Simulation summary

PuReB4 (Pbam) by r2SCAN meta-GGA => B 2p PDOS per atom integrated over occupied states 2.4, occupied B 2p band center relative to the Fermi level -4.66 eV